{"compound": "an O vacancy near the interface of GeO2 on Ge(001)", "system": "5.1 Å into the amorphous GeO2 from interface 2, total charge 0, reaction: Ge-Ge + a free H atom → Ge• + H-Ge, or a bridge of H", "method": "RPBE", "remark": "one path at one site in one model; the start was held apart, and is no minimum; may include a change elsewhere in the stack; not checked against measurements", "ΔE_IS vs. the neutral site and an isolated H atom [eV]": 0.15}